First-principles data

We ran HSE06 ΔSCF on r²SCAN geometries on a pair made of P replacing Te and a vacancy on the Te sublattice (PTe–VTe) in cadmium telluride (charge +1, atom: Te with 4 Cd at 2.76 to 2.88 Å, 4.7 Å from the defect) (remark: such values missed their lab check, which had only other elements) and found that its Te 3d core-level shift (CLS) referenced to the ideal bulk crystal is 0.43 eV.